ClNa₂O₂ (No. 12) was studied in r2SCAN, where its magnetization equals 0.14 T.
Within r2SCAN, AlPaTc₂ (No. 123) is found to have a Fermi-level DOS projected onto Pa 6d orbitals (per eV per Pa atom) of 0.26, a Fermi-level DOS projected onto Pa 5f orbitals (per eV per Pa atom) of 0.42, a Fermi-level DOS projected onto Tc 4d orbitals (per eV per Tc atom) of 1.04 and a Fermi-level DOS projected onto Al 3p orbitals (per eV per Al atom) of 0.22.
B₆Mo₂Ta₃ (No. 65) was studied in r2SCAN (remark: metallic, and in good metals electrons carry most of the heat), where its bulk-to-shear modulus ratio equals 1.52, its longitudinal speed of sound equals 7.09 km/s, its vt equals 4.20 km/s, its mean acoustic wave velocity equals 4.65 km/s, its ΘD equals 637 K and its minimum lattice thermal conductivity κ_min equals 1.8 W/m·K.
Within r²SCAN+U, jarosite-type Fe₃H₆O₁₄RbSe₂ is found to have an electron occupation of the 4p subshell per rubidium atom of 6.0, a centroid of the occupied Rb 4p PDOS (E_VBM = 0) of -8.24 eV, an electron occupation of the 3d subshell per iron atom of 5.6, a centroid of the occupied Fe 3d PDOS (E_VBM = 0) of -6.08 eV, an electron occupation of the 1s subshell per hydrogen atom of 0.3 and a centroid of the occupied H 1s PDOS (E_VBM = 0) of -6.11 eV.
Within r2SCAN, ErPtZn (No. 62) is found to have a Fermi-level DOS projected onto Er 5d orbitals (per eV per Er atom) of 0.62, a Fermi-level DOS projected onto Pt 5d orbitals (per eV per Pt atom) of 0.14 and a Fermi-level DOS projected onto Zn 3d orbitals (per eV per Zn atom) of 0.007.
Within r2SCAN, CoCuNbRh (No. 216) is found to have a shortest Co–Cu distance of 2.60 angstrom, a shortest Nb–Co distance of 2.60 angstrom and a shortest Nb–Rh distance of 2.60 angstrom.
Within GW (G₀W₀@r²SCAN), Ba4SrAu2O8 (I4/mmm) is found to have a calculated minimum vertical gap between the valence and conduction bands of 3.23 eV, a VBM quasiparticle weight Z of 0.75, a Z factor at the conduction band edge of 0.79, a bandgap calculated with spin–orbit coupling (SOC) of 3.26 eV and a calculated minimum vertical band gap in the presence of SOC of 3.26 eV.
Within r2SCAN, YZr3Co8 (R3m) is found to have an intraband plasma frequency of 2.66 eV, a Fermi-surface rms average of vF of 2.65 ×10⁵ m/s, a resistivity–mean free path product (ρλ) of 21.0 ×10⁻¹⁶ Ω m², a lowest plasma frequency ωp of 2.50 eV, a largest principal value of ωp of 2.74 eV and a ρ × λ (best axis) of 20.0 ×10⁻¹⁶ Ω m².
Within r2SCAN, Ir₄SnY₅ (No. 123) is found to have an electron occupation of the 5p subshell per tin atom of 2.8 and an occupied Sn 5p band center relative to the Fermi level of -2.46 eV.
Within r2SCAN, Sc3Ni4Ga2 (C2/m) is found to have an abs. cross section per particle volume (small sphere in water, 400–700 nm) of 18 μm²/μm³ and an abs. cross section per particle volume (small sphere in water, 700–1350 nm) of 6.5 μm²/μm³.
Within r2SCAN, Rh₂Ti₃V (No. 65) is found to have a mean Ti Bader volume of 10.4 Å^3, a mean V Bader volume of 14.9 Å^3 and a mean Rh Bader volume of 21.0 Å^3.
Au₄La₃Si₂ (No. 12) was studied in r2SCAN, where its real part ε1 of the complex permittivity for 633 nm light equals -3.1 and its ε2 at 633 nm equals 15.